Simulation summary

When rhombohedral HgGaAsS [No. 160] is calculated with r2SCAN meta-GGA, the hole eff. mass (directional harmonic avg.) is 0.102 m_e.